Computed values

KPuI6 (R-3); r2SCAN+rVV10 shifted to the HSE06 gap; RI at 589 nm (polarization ⊥ c): 1.70; n (E ∥ c, λ = 589 nm): 1.97
YZn3As3 (Ama2); r2SCAN shifted to the HSE06 gap; n (E ∥ a, λ = 589 nm): 4.92; refractive index nb at 589 nm: 4.38; n (E ∥ c, λ = 589 nm): 4.36
Tl3TbEr2Te6 (C2/m); r2SCAN+rVV10 shifted to the HSE06 gap; refractive index nb at 589 nm: 3.47; n (E ∥ a, λ = 589 nm): 3.47; index of refraction at 589 nm for light polarized perpendicular to the ab-plane: 3.55
HfHTeCl (R3m); r2SCAN+rVV10 shifted to the HSE06 gap; RI at 589 nm (polarization ⊥ c): 3.49; n (E ∥ c, λ = 589 nm): 2.79
zirconium nitride fluoride (ZrNF) (P2_1/c); r2SCAN shifted to the HSE06 gap; index of refraction for 589 nm light polarized perpendicular to the bc-plane: 2.04; n (E ∥ c, λ = 589 nm): 2.56; refractive index nb at 589 nm: 2.58
KAgPtF6 (P-31c); r2SCAN shifted to the HSE06 gap; RI at 589 nm (polarization ⊥ c): 1.76; n (E ∥ c, λ = 589 nm): 1.71
C9H12N2O3S (P-1); r2SCAN+rVV10 shifted to the HSE06 gap; principal refractive index at 589 nm (43° from b): 1.56; n (λ = 589 nm, E at 36° to a): 1.78; refractive index at 589 nm nearly normal to the ab plane: 2.03
K2CaMgBi2 (P-4m2); r2SCAN shifted to the HSE06 gap+SOC; RI at 589 nm (polarization ⊥ c): 3.57; n (E ∥ c, λ = 589 nm): 3.53
NaAlTe2 (I4/mcm); r2SCAN+rVV10 shifted to the HSE06 gap; RI at 589 nm (polarization ⊥ c): 2.77; n (E ∥ c, λ = 589 nm): 3.03
CsMoO2(PO4) (Fddd); r2SCAN shifted to the HSE06 gap; n (E ∥ a, λ = 589 nm): 1.86; refractive index nb at 589 nm: 1.86; n (E ∥ c, λ = 589 nm): 1.94
trigonal zirconium(IV) molybdate (P-31c); r2SCAN+rVV10 shifted to the HSE06 gap; RI at 589 nm (polarization ⊥ c): 2.09; n (E ∥ c, λ = 589 nm): 2.14
KCdAsF6 (P312); r2SCAN shifted to the HSE06 gap; RI at 589 nm (polarization ⊥ c): 1.59; n (E ∥ c, λ = 589 nm): 1.54
Rb2Li2US4 (C2/m); r2SCAN+rVV10 shifted to the HSE06 gap; refractive index at 589 nm at 7° to the c axis: 2.01; n(589 nm) nearly ⊥ bc: 2.10; principal refractive index at 589 nm (3° from b): 2.16
NaSrBi (P-62m); r2SCAN shifted to the HSE06 gap+SOC; RI at 589 nm (polarization ⊥ c): 3.61; n (E ∥ c, λ = 589 nm): 3.19
Li2MgZrO4 (I-4m2); r2SCAN shifted to the HSE06 gap; RI at 589 nm (polarization ⊥ c): 1.87; n (E ∥ c, λ = 589 nm): 1.95
Ag3VCl7 (Cm); r2SCAN+U+rVV10 shifted to the HSE06 gap; n (λ = 589 nm, E at 47° to a): 1.74; refractive index at 589 nm at 14° to the c axis: 1.90; refractive index nb at 589 nm: 1.99
CsSrVI6 (C2); r2SCAN+U+rVV10 shifted to the HSE06 gap; n (E ∥ c, λ = 589 nm): 2.01; refractive index nb at 589 nm: 2.04; n (E ∥ a, λ = 589 nm): 2.31
hafnium oxyphosphate (Hf2O(PO4)2) (Cmce); r2SCAN shifted to the HSE06 gap; n (E ∥ a, λ = 589 nm): 1.69; refractive index nb at 589 nm: 1.81; n (E ∥ c, λ = 589 nm): 1.77
Fr2CaAt4 (I4/mmm); r2SCAN shifted to the HSE06 gap+SOC; RI at 589 nm (polarization ⊥ c): 2.05; n (E ∥ c, λ = 589 nm): 2.06
NaPuSn2Cl8 (P-1); r2SCAN+rVV10 shifted to the HSE06 gap; n (λ = 589 nm, E at 22° to a): 1.84; principal refractive index at 589 nm (37° from b): 1.88; refractive index at 589 nm at 33° to the c axis: 1.90
C12H12Br2CdN2O2 (P-1); r2SCAN+rVV10 shifted to the HSE06 gap; n (λ = 589 nm, E at 37° to a): 1.72; principal refractive index at 589 nm (28° from b): 1.92; refractive index at 589 nm at 41° to the c axis: 2.15
Np2ClF5 (Immm); r2SCAN shifted to the HSE06 gap; n (E ∥ a, λ = 589 nm): 1.75; refractive index nb at 589 nm: 1.68; n (E ∥ c, λ = 589 nm): 1.75
C28H20Fe2N4O20Sr (P-1); r2SCAN+rVV10 shifted to the HSE06 gap; principal refractive index at 589 nm (34° from b): 1.68; n (λ = 589 nm, E at 39° to a): 1.74; principal refractive index at 589 nm (58° from b): 1.88
FeSc2SnO6 (P1); r2SCAN+U shifted to the HSE06 gap; refractive index at 589 nm nearly normal to the ab plane: 2.06; principal refractive index at 589 nm (25° from b): 2.11; n (λ = 589 nm, E at 5° to a): 2.11
C13H16O (Cc); r2SCAN+rVV10 shifted to the HSE06 gap; refractive index at 589 nm at 42° to the c axis: 1.70; refractive index nb at 589 nm: 1.77; n (λ = 589 nm, E at 27° to a): 1.79
Hf2MoO6 (P-1); r2SCAN+U shifted to the HSE06 gap; principal refractive index at 589 nm (31° from b): 2.29; refractive index at 589 nm at 15° to the c axis: 2.45; n (λ = 589 nm, E at 17° to a): 3.06
YMg2Ti3S8 (R-3m); r2SCAN shifted to the HSE06 gap; RI at 589 nm (polarization ⊥ c): 1.92; n (E ∥ c, λ = 589 nm): 2.58
La3CuO6 (P2/m); r2SCAN shifted to the HSE06 gap; n (λ = 589 nm, E at 49° to a): 2.07; refractive index at 589 nm at 35° to the c axis: 2.41; refractive index nb at 589 nm: 2.50
Sr2(Cl2)(SeO4)2 (C2/m); r2SCAN shifted to the HSE06 gap; refractive index nb at 589 nm: 1.57; index of refraction for 589 nm light polarized perpendicular to the bc-plane: 1.60; n (E ∥ c, λ = 589 nm): 1.69
MgCd2(PO4)2 (P-1); r2SCAN shifted to the HSE06 gap; n (λ = 589 nm, E at 51° to a): 1.69; principal refractive index at 589 nm (32° from b): 1.70; refractive index at 589 nm at 47° to the c axis: 1.71
SrPa2Se6 (P-31m); r2SCAN+rVV10 shifted to the HSE06 gap; RI at 589 nm (polarization ⊥ c): 2.99; n (E ∥ c, λ = 589 nm): 2.65
Cs2MnS2 (Ibam); r2SCAN+rVV10 shifted to the HSE06 gap; n (E ∥ a, λ = 589 nm): 2.03; refractive index nb at 589 nm: 2.02; n (E ∥ c, λ = 589 nm): 2.15